Computed values

Within HSE06 hybrid DFT, La on Zr's site next to Ti on Zr's site in monoclinic ZrO2 in P21/c (charge -2, spin 1/2, about C1 symmetry, nucleus: La with 7 O at 2.27 to 2.48 Å, part of the defect, 3.8 Å from the atom with the most spin) (remark: hardly checked against measurements for such a metal; the isotropic part lacks core polarization) is found to have an isotropic HFCC for lanthanum-139 of 5.66 MHz and a lanthanum-139 axial hyperfine parameter b (with A∥ = a + 2b) of 0.53 MHz.
An iron substitutional on lanthanum (Fe_La) in hexagonal La2O3 (charge +1, spin 3, about Cs symmetry, nucleus: La with 7 O at 2.31 to 2.68 Å, 5.97 Å from the atom with the most spin) was studied in HSE06 hybrid DFT (remark: hardly checked against measurements for such a metal; the isotropic part lacks core polarization), where its isotropic HFCC for lanthanum-139 equals -0.41 MHz and its lanthanum-139 axial hyperfine parameter b (with A∥ = a + 2b) equals 4.42 MHz.